Computed values

According to r2SCAN+rVV10, tetragonal MgAl2Te4 (I4/m, #87) (temperature: 300) has a phonon thermal conductivity κph in the direction where it is highest, from the Boltzmann equation with r2SCAN at 300 K of 5.32 W/m-K, a Tr(κL)/3 of the isotopically pure material at 300 K (BTE, r2SCAN functional) of 3.74 W/m-K, a τ_4ph⁻¹/τ_tot⁻¹ for heat-carrying modes (r2SCAN-BTE, T = 300 K) of 9.8 %, a Λ50 at 300 K (phonon BTE, r2SCAN) of 27.1 nm, a κph,a (300 K, r2SCAN BTE) of 2.80 W/m-K and a lattice contribution to the thermal conductivity along b at 300 K (Boltzmann transport, r2SCAN meta-GGA) of 2.80 W/m-K.